According to r²SCAN, an O atom (bonded to 2 Ga and 2 Zn; 2.67 Å from the defect) at interstitial H (charge -1; as H on metal; nearest metals Zn at 1.6 Å, Zn at 1.8 Å, Ga at 2.8 Å, Zn at 2.9 Å and Zn at 2.9 Å) in amorphous Ga-Zn oxide (Ga:Zn = 1:1) (remark: such values missed their lab check; a learned potential made the glass; usually not the lowest form at this charge) has a ¹⁷O NMR quadrupolar coupling parameter C_Q of 3.27 MHz and an asymmetry parameter η of the electric field gradient tensor of 0.66.
According to LAK on r²SCAN geometries, an O atom (bonded to 3 Ga; 3.75 Å from the defect) at interstitial H (charge -1; as H on metal; nearest metals Ga at 1.8 Å, In at 2.0 Å, In at 2.7 Å, Ga at 3.2 Å and In at 3.4 Å) in amorphous indium-gallium oxide (1:2 In:Ga) (remark: such values missed their lab check; a learned potential made the glass; usually not the lowest form at this charge) has a ¹⁷O NMR quadrupolar coupling parameter C_Q of 4.32 MHz.